Computed values

Calculations on a substitutional Ge impurity at the In site (Ge_{In}) (next to 3 Cu, 6 In and 2 Ni) in NiCuIn3 (P3m1) (1 in 18) with HSE06 (remark: doubtful) yield a density of states N(E) averaged over approximately EF ± 0.4 eV of 0.216 states/eV per atom.
With MS0, we obtain for ScTaS4 (P2/m) a computed maximum gap around the Fermi energy of 0.246 eV and a computed HOMO-LUMO energy gap ΔEHL of 0.246 eV.
With HSE06, we obtain for a substitutional S impurity at the N site (S_{N}) (site 1 of 2) in Ga5AlN2As4 (Cm) (1 in 6) a density of states N(E) averaged over approximately EF ± 0.4 eV of 0.096 states/eV per atom.
Calculations on a substitutional Cl impurity at the S site (Cl_{S}) in a sheet of Cu2VS4 (1 in 16) with BEEF-vdW yield a density of states N(E) averaged over approximately EF ± 0.4 eV of 0.583 states/eV per atom, a spin polarization P close to the Fermi level of -12.04 %, a net spin magnetic moment per cell of 2.206 Bohr magnetons and a largest single-site spin moment (m_max) of 0.136 Bohr magnetons.
With TASK, we obtain for a two-dimensional crystal of Sb6SeTe8 (C2/m) (2 layers) an electron affinity of 3.78 eV.
With r2SCAN, we obtain for a substitutional Sb impurity at the Al site (Sb_{Al}) (site 1 of 2) in rhombohedral aluminium carbide (1 in 28) an energy of substitution of 6.03 eV.
With MGGAC, we obtain for Ti4GaC2S (P-6m2) a density of states N(E) averaged over approximately EF ± 0.4 eV of 0.324 states/eV per atom.
Calculations on Mo8Cr (I4/mmm) with SevenNet-l3i5 (machine-learned potential) (remark: without LO-TO splitting) yield a maximum zone-center phonon frequency (no LO-TO splitting) of 207 cm⁻¹.
With r2SCAN, we obtain for CaZnSn (P6_3mc) a density of states N(E) averaged over approximately EF ± 0.2 eV of 0.087 states/eV per atom.
Calculations on SrIn5 (P6/mmm) with r2SCAN yield a mean atomic volume of 27.7 A^3/atom.
Calculations on Sr8N4O (F-43m) with MACE-MPA-0+D3(BJ) (machine-learned potential) yield a formation energy from the elements of -0.98 eV/atom.
With HSE12s, we obtain for a (101) thin film of Ti3RuZn2 (about 9 Å thick ({310} on the underlying cubic axes), with Zr for the outermost Ti) a magnetization M of 0.17 Bohr magnetons per atom.